Computed values

With PBEsol+DMFT, we obtain for CoMn7 (space group Fm-3m) (remark: not the ground state) a max. long-lived d moment (PM state) of 0.658 μ_B, a largest unscreened (instantaneous) d-shell local moment of 2.121 μ_B and a ratio of the quasiparticle effective mass to the band mass of 1.789.

Calculations on CaO3Pd (space group P6_3mc) with PBEsol+DMFT yield a max. long-lived d moment (PM state) of 0.022 μ_B and a largest unscreened (instantaneous) d-shell local moment of 1.104 μ_B.

Calculations on Ti2Co4CuRh (space group P4/mmm) (at 10 GPa) with PBEsol+DMFT yield a max. long-lived d moment (PM state) of 0.295 μ_B, a largest unscreened (instantaneous) d-shell local moment of 1.621 μ_B and a ratio of the quasiparticle effective mass to the band mass of 1.494.

Calculations on CrHf2Pd (space group Fm-3m) with PBEsol+DMFT yield a max. long-lived d moment (PM state) of 0.672 μ_B, a largest unscreened (instantaneous) d-shell local moment of 2.055 μ_B and a ratio of the quasiparticle effective mass to the band mass of 1.431.

Calculations on VSn3S5Se3 (space group Cm) with PBEsol+DMFT yield a max. long-lived d moment (PM state) of 1.147 μ_B, a largest unscreened (instantaneous) d-shell local moment of 1.966 μ_B and a ratio of the quasiparticle effective mass to the band mass of 1.845.

With PBEsol+DMFT, we obtain for CaOPdS2 (space group Cmcm) a max. long-lived d moment (PM state) of 0.191 μ_B, a largest unscreened (instantaneous) d-shell local moment of 0.964 μ_B and a ratio of the quasiparticle effective mass to the band mass of 1.174.

Calculations on Fe6NiPt5 (space group Immm) (under biaxial strain of +1% in the (100) plane) with PBEsol+DMFT yield a max. long-lived d moment (PM state) of 2.520 μ_B and a largest unscreened (instantaneous) d-shell local moment of 2.775 μ_B.

Calculations on LaMnO6Sb (space group P312) with PBEsol+DMFT yield a max. long-lived d moment (PM state) of 2.973 μ_B and a largest unscreened (instantaneous) d-shell local moment of 3.172 μ_B.